First-principles data

HSE06 ΔSCF on r2SCAN+rVV10 geometries gives a surface Zn atom (bonded to H and 3 O; 1.7 Å below the adsorbate-free surface's top heavy atom) beside intact adsorbed SiHMe3 on clean amorphous InGaZnO4 surface (coverage = 0.86/nm2) (remark: its lab check passed, but had no case like this; one small patch, and a learned potential made the glass; its calibration, in a metal, may not carry over; at best metastable, as a reacted form is lower) a Zn 2p3/2 binding energy (referenced to the vacuum level of the adsorbate-free surface, calibrated to one measured line) of 1027.81 eV.